Simulation summary

r2SCAN+rVV10 predicts that InGaSe2 [#1] has a calculated band gap of 1.00 eV. HSE predicts that BiSb3Se4Te2 [#6] has a calculated band gap of 0.58 eV. GGA-PBEsol predicts that K2NiF4-type Ba2RuO4(001) [#139] (20.0 Å thick film) has a calculated band gap of 0.00 eV. LAK predicts that InGaS2 [#31] has a calculated band gap of 2.00 eV.